Calculated properties

r2SCAN predicts that Zr10CuSn7 in #162 has an electrons per atom (filled shells, Sn 5p) of 3.0 and a band centre from the Fermi level (filled shells, Sn 5p) of -2.57 eV.
HSE06 predicts that VF3 (vanadium(III) fluoride) in #14 has a calculated band gap of 2.9 eV.
r2SCAN gives TiRhZn in #99 a calculated band gap of 0.0 eV.
r2SCAN predicts that SrLaB12 in P4/mmm has an interband ε2 (0.5 eV) of 13, an interband ε2 (0.75 eV) of 7.6, an interband ε2 (1 eV) of 2.0, an interband ε2 (1.25 eV) of 0.83, an interband ε2 (1.5 eV) of 0.42 and an interband ε2 (2 eV) of 0.57.